Computed values

Crystal	Symmetry	Method	Result
C10H14ClN3O2	Cc	r2SCAN+rVV10	effective mass of holes at 4° to the a-axis 1.4 m0; m_h at 4° to the (001) plane normal 14 m0
AcBr3 (actinium bromide)	P6_3/m	r2SCAN+rVV10	effective mass of holes in the a–b plane 3.1 m0; effective hole mass along the crystallographic c axis 1.4 m0
Cs3Rb3Te2Se4	P-62m	r2SCAN+rVV10	effective mass of holes in the a–b plane 39 m0; effective hole mass along the crystallographic c axis 0.78 m0
Tl2BrF3	C2/m	r2SCAN+rVV10	hole effective mass at 3 degrees from the crystallographic c direction 2.0 m0; b-axis hole mass m_h,b 2.5 m0; m* of holes at 3° from the normal to (100) 47 m0
C6H8BaN6O8	P-1	r2SCAN+rVV10	effective mass of holes at 5° to the a-axis 17 m0; hole effective mass at 16 degrees from the crystallographic c direction 28 m0
NiIn2GeO6	R3	r2SCAN+U	effective mass of holes in the a–b plane 6.0 m0; effective hole mass along the crystallographic c axis 5.3 m0
Tl2CaGeCl6	R-3	r2SCAN+rVV10	effective mass of holes in the a–b plane 1.7 m0; effective hole mass along the crystallographic c axis 1.5 m0
CsSmS2	R-3m	r2SCAN+rVV10	effective mass of holes in the a–b plane 0.71 m0; effective hole mass along the crystallographic c axis 4.2 m0
Pb2O(OH)I	C2/m	r2SCAN+rVV10	b-axis hole mass m_h,b 0.35 m0; effective hole mass along the crystallographic c axis 20 m0
NaBe2GaCl6	C2/c	r²SCAN	hole effective mass at 7° from [101] 5.7 m0; hole effective mass at 22 degrees from the crystallographic c direction 8.7 m0; b-axis hole mass m_h,b 11 m0
C12H14Cl2N2O2	C2/c	r2SCAN+rVV10	m_h at 8° to the (001) plane normal 2.4 m0; effective mass of holes at 8° to the a-axis 6.7 m0; b-axis hole mass m_h,b 44 m0
Cd4SiS6	Cc	r²SCAN	effective mass of holes at 4° to the a-axis 1.1 m0; b-axis hole mass m_h,b 1.3 m0; m_h at 4° to the (001) plane normal 4.4 m0